Calculated properties

SiH2Br2/Mo(110) adsorption system | detailed balance with unit sticking on optB88-vdW//rev-vdW-DF2 (remark: the same calculation in rev-vdW-DF2 missed its lab check on binding energies; some starts fell apart, so it may be short-lived) | desorption rate constant at 200 °C, log10(k/s⁻¹): -10.5 | desorption rate constant at 300 °C, log10(k/s⁻¹): -5.8 | desorption rate constant at 400 °C, log10(k/s⁻¹): -2.5
MoO2I on Si-terminated tetragonal MoSi2(112) | detailed balance with unit sticking on RPBE//rev-vdW-DF2 (remark: the same calculation in rev-vdW-DF2 missed its lab check on binding energies; the surface itself rearranges) | desorption rate constant at 200 °C, log10(k/s⁻¹): -19.5 | desorption rate constant at 300 °C, log10(k/s⁻¹): -12.8 | desorption rate constant at 400 °C, log10(k/s⁻¹): -8.1
CH3CH2CH2CH3 on (010)-oriented NiSi with a mixed Ni/Si terminating layer (crystal axes chosen so that b < a < c) | detailed balance with unit sticking on rev-vdW-DF2 (remark: this method missed its lab check on binding energies) | desorption rate constant at 200 °C, log10(k/s⁻¹): 11.6 | desorption rate constant at 300 °C, log10(k/s⁻¹): 12.2 | desorption rate constant at 400 °C, log10(k/s⁻¹): 12.6
CH2ICHO/Ru(0001) adsorption system | detailed balance with unit sticking on optB88-vdW//rev-vdW-DF2 (remark: the same calculation in rev-vdW-DF2 missed its lab check on binding energies; some starts fell apart, so it may be short-lived) | desorption rate constant at 200 °C, log10(k/s⁻¹): -3.1 | desorption rate constant at 300 °C, log10(k/s⁻¹): 0.6 | desorption rate constant at 400 °C, log10(k/s⁻¹): 3.2
cyclo[CH(SiCl3)CHCHCHCH] adsorbed on Si-terminated C49-TiSi2(021) (axes a < c < b) | detailed balance with unit sticking on optB88-vdW//rev-vdW-DF2 (remark: the same calculation in rev-vdW-DF2 missed its lab check on binding energies) | desorption rate constant at 200 °C, log10(k/s⁻¹): 6.5 | desorption rate constant at 300 °C, log10(k/s⁻¹): 8.6 | desorption rate constant at 400 °C, log10(k/s⁻¹): 10.1
CH3C(CH2)CH3/W(110) adsorption system | detailed balance with unit sticking on rev-vdW-DF2 (remark: this method missed its lab check on binding energies) | desorption rate constant at 200 °C, log10(k/s⁻¹): -0.6 | desorption rate constant at 300 °C, log10(k/s⁻¹): 2.6 | desorption rate constant at 400 °C, log10(k/s⁻¹): 4.9
cyclo[C(CHCH3)CHCHCHCH] adsorbed on Rh(111) | detailed balance with unit sticking on RPBE//rev-vdW-DF2 (remark: the same calculation in rev-vdW-DF2 missed its lab check on binding energies) | desorption rate constant at 200 °C, log10(k/s⁻¹): 2.0 | desorption rate constant at 300 °C, log10(k/s⁻¹): 5.0 | desorption rate constant at 400 °C, log10(k/s⁻¹): 7.1
IrF5/Ir(211) adsorption system | detailed balance with unit sticking on r2SCAN+rVV10//rev-vdW-DF2 (remark: the same calculation in rev-vdW-DF2 missed its lab check on binding energies) | desorption rate constant at 200 °C, log10(k/s⁻¹): -35.8 | desorption rate constant at 300 °C, log10(k/s⁻¹): -26.3 | desorption rate constant at 400 °C, log10(k/s⁻¹): -19.7